First-principles data

## RuZn6 in Fm-3m
r²SCAN results
magnetization M: 0.00 μB per atom

## Mn7Fe5Ge6 in Amm2
r²SCAN results
shear elastic modulus: 59 GPa
E-modulus: 156 GPa